Ta at the Al position (Ta(Al)) in rhombohedral LaAlO3 was studied in DD-RSH-CAM, where its distance from the Ta atom to its nearest neighbour, O (charge +2) equals 1.95 Å, its displacement of the Ta atom from the lattice site (charge +2) equals 0.00 Å, its distance from the Ta atom to its nearest neighbour, O (charge +1) equals 1.99 Å, its displacement of the Ta atom from the lattice site (charge +1) equals 0.00 Å, its distance from the Ta atom to its nearest neighbour, O (charge 0) equals 2.02 Å and its displacement of the Ta atom from the lattice site (charge 0) equals 0.00 Å.